Calculated properties

Formula & Case & Method & Remark & Weight of the assigned motion in the band [%] \\
\hline
bare α-quartz SiO2(0001), closed by siloxane bridges & band of the rock of CH2 bonded to C and N (mixed with the rock of CH3 bonded to C; 2 modes per cell) at the reacting site after the step Hf(NEtMe)4 → Hf(NEtMe)3* + NEtMe*, 1.4 nm² cell & r²SCAN+rVV10 & the product may have lower forms & 47 \\